r²SCAN+U run on CrO6V2 (Pc) finished: volume per atom = 9.9 A^3/atom
the learned potential PET-MAD, at its own relaxed structure and not DFT's run on GaO2Y (Cmc2_1) finished: volume V after geometry optimisation with a machine-learned force field = 15.01 A^3/atom, MLFF-predicted E_form after MLFF relaxation = -2.759 eV atom⁻¹, energy relative to competing phases from a machine-learning potential at its own optimized geometries = 133 meV atom⁻¹
spin-polarised G0W0@HSE06 run on CuMg4Ni3O8 (C2/m), start: HSE06 finished: separation between the conduction band edge and the lowest unoccupied d level in G₀W₀ starting from HSE06 = 0.00 eV
r²SCAN+rVV10 run on Bi2Se3 (P2_1/m) finished: E_form = -0.43 eV atom⁻¹; vs experiment: Bi2Se3 (R-3m): formation enthalpy -33.5 kcal/mol (298 K, high-temperature calorimetry)
r²SCAN+rVV10 run on Al2As4CdSn (Pmn2_1) finished: theoretical density = 4.83 g/cm3, energy above the lowest-energy combination of other phases = 16 meV atom⁻¹, E_coh per atom = 3.44 eV atom⁻¹
r²SCAN+rVV10 run on CrNbRuSe6 (Cm) (remark: the magnetic order is undecided) finished: maximum on-site magnetic moment = 2.69 Bohr magnetons, Js = 0.00 T, spin polarization ratio at the Fermi energy (absolute value) = 0.00 %, ferromagnetic stabilization energy relative to the lowest competing magnetic order = -4 meV per magnetic atom
r²SCAN+U run on F2MnO4V2 (P4_2/mnm) finished: volume per atom = 10.6 A^3/atom
r2SCAN meta-GGA run on (13-1) AlCaMgNaO12Si4 surface (C2) finished: surface energy = 1.36 J/m^2
the learned potential PET-MAD, at its own relaxed structure and not DFT's run on CSc (P6_3/mmc) finished: volume V after geometry optimisation with a machine-learned force field = 12.56 A^3/atom, MLFF-predicted E_form after MLFF relaxation = -0.515 eV atom⁻¹, energy relative to competing phases from a machine-learning potential at its own optimized geometries = 123 meV atom⁻¹
r²SCAN+DMFT at 600 K with a fixed double counting run on LiFe4N4 (P21/m) finished: magnetic-ion share of the DMFT DOS at the gap edge where that share is smaller (0 if gapless or if a wide band sets the gap) = 0.00 %
r²SCAN+U run on AsF5Sr2Ti2 (P2_1) finished: E_form = -3.17 eV atom⁻¹
r2SCAN meta-GGA run on (010) Ag4O5Te surface (P-1) (remark: perhaps lowered by a distortion) finished: surface energy = 0.54 J/m^2
r²SCAN+DMFT at 600 K with a fixed double counting, paramagnetic run on AlCCrMn (Pmma), double counting: fixed, bands: r2scan, kelvin: 600 finished: DMFT-calculated electronic gap of the paramagnet = 0.0 eV, largest PM-state long-lived site magnetic moment along one axis calculated with DMFT = 1.15 Bohr magnetons, maximum root-mean-square z component of the instantaneous local moment in DMFT = 2.24 Bohr magnetons
r²SCAN+rVV10 run on MgSe3Zr (P2_1/m) finished: volume per atom = 24.0 A^3/atom
r²SCAN+rVV10 run on bilayer Ruddlesden-Popper Mo2O7Sr3 finished: volume per atom = 13.4 A^3/atom
r2SCAN meta-GGA run on HfNbNi2 (P-1) finished: theoretical density = 10.78 g/cm3, energy above the lowest-energy combination of other phases = 49 meV atom⁻¹, E_coh per atom = 5.85 eV atom⁻¹, DOS(EF) = 0.76 per eV per atom